amorphous (Al₂O₃)₀.₃₉₉(CaO)₀.₆₀₁ by r²SCAN with HSE06's shift (remark: a learned potential made the glass) => calculated Tauc gap 5.410 eV, n (λ = 633 nm) 1.700